Calculated properties

formula  space group  system  method  result
LaCa₂Ge₄  Immm, No. 71  (001) facet  r2SCAN  work function φ 2.24 eV
monoclinic TaBiBa₂O₆  -  -  r2SCAN  D_calc 8.01 g/cm3; formation energy with respect to competing phases 10 meV/atom; E_coh 5.91 eV per atom
Ba₃O  Cmme, No. 67  (021) facet  r2SCAN  work function φ 2.40 eV
K2Bi8Se13  C2/m  -  r2SCAN  volume 30.8 Å³/atom